a free-standing (101) film of 6 cation layers cut from tetragonal (P42/nmc) HfO2, indexed on a 3.6 × 3.6 × 5.2 Å cell, 1×2 cell, bare, doped with 2 La for Hf and 1 O vacancy per 89 Å² cell, dopants in the outermost cation layer by r2SCAN+rVV10 (remark: not checked against measurements; the doped film is only metastable) => solution energy (taking up hexagonal La2O3 and giving off monoclinic HfO2) -1.696 eV per La, change on doping in the vacuum-level step (face near the dopants minus far face) -0.62 eV
T-phase (P42/nmc) ZrO2 (101) film with 6 layers of metal ions and vacuum on both sides, indexed on a 3.6 × 3.6 × 5.2 Å cell, bare, doped with 1 La for Zr and 1 interstitial H per 45 Å² cell, dopants in the middle layers by LDA on r2SCAN+rVV10 geometries (remark: not checked against measurements) => solution energy (taking up hexagonal La2O3 and H2O and giving off monoclinic ZrO2) 0.152 eV per La, magnitude of the change on doping in the vacuum-level step 0.30 eV